Task: estimate the DFT-r2SCAN result for NaO6SrWY (F-43m).
Answer: average volume per atom 13.9 Å³ per atom